Computed values

| crystal | space group | system | functional | long-time local moment mz (frontier-band DMFT, PM phase) [μ_B] |
|---|---|---|---|---|
| orthorhombic CaMoO3 | - | bands: r2scan, kelvin: 600 | r²SCAN+DMFT on the frontier bands at 600 K, paramagnetic | 0.9 |
| vanadium(IV) oxide(M1) | P2_1/c, no. 14 | u: 3.6, j: 0.75, bands: r2scan, kelvin: 600 | r²SCAN+DMFT on the frontier bands at 600 K with U = 3.6 eV and J = 0.75 eV, paramagnetic | 1 |
| tetragonal Ba2ZrMoO6 | P4/mmm, no. 123 | bands: r2scan, kelvin: 600 | r²SCAN+DMFT on the frontier bands at 600 K, paramagnetic | 1.9 |